{"compound": "ScGa3O6", "space_group": "R3", "method": "SevenNet-l3i5 (machine-learned potential)", "formation energy [eV atom⁻¹]": -2.22}
{"compound": "MgCdZn2O4", "space_group": "#6", "method": "r2SCAN", "harmonic average of the effective mass of holes over crystal directions [mₑ]": 0.704}
{"compound": "Li2HfO3 (lithium metahafnate)", "space_group": "#15", "system": "(010) facet, film 4.5 angstroms in thickness", "method": "PBEsol", "electron affinity (EA) [eV]": 2.65}
{"compound": "Ag3Ir", "space_group": "Pm-3m", "method": "PBEsol", "formation energy [eV atom⁻¹]": 0.41}
{"compound": "theta-aluminum(III) oxide(100) surface", "system": "film 5.8 angstroms in thickness", "method": "RPBE", "theoretical band gap [eV]": 4.21, "measured": "bulk Al2O3 (θ, C2/m): band gap 7.4 eV"}
{"compound": "Li2Sn5(100) surface", "space_group": "#127", "system": "film 15.2 angstroms in thickness", "method": "vdW-DF-cx", "vacuum work function [eV]": 3.59}
{"compound": "Al2InGa3P6", "space_group": "Cm", "method": "PET-MAD-S 1.6 (machine-learned potential)", "formation energy [eV atom⁻¹]": -0.56}
{"compound": "Co2Sb(100) surface", "space_group": "#129", "system": "film 9.3 angstroms in thickness", "method": "LDA", "remark": "doubtful: it includes the strain energy of another functional's geometry", "γ_surf [J/m2]": 1.94}